BaB<sub>2</sub>SiTe<sub>6</sub> in P1, #1 / HSE06 hybrid DFT / V/N: 29.2 Å^3/atom
Cd2Mg5S7 in R3m / r2SCAN meta-GGA / V/N: 23.4 Å^3/atom